{"formula": "CaLa5Y4", "sg": "P4/mmm", "xc": "r2SCAN", "elastic stiffness C11 [GPa]": 60.4, "elastic stiffness C12 [GPa]": 2.7, "elastic stiffness C13 [GPa]": 23.3, "elastic stiffness C33 [GPa]": 38.1, "elastic stiffness C44 [GPa]": 28.5, "elastic stiffness C66 [GPa]": 15.0}
{"formula": "trigonal AgMnIrO6", "sg": "P-31c", "xc": "r2SCAN", "elastic stiffness C11 [GPa]": 257, "elastic stiffness C12 [GPa]": 119, "elastic stiffness C13 [GPa]": 60.5, "elastic stiffness C33 [GPa]": 103, "elastic stiffness C44 [GPa]": 15.0, "elastic stiffness C15 [GPa]": -11.4}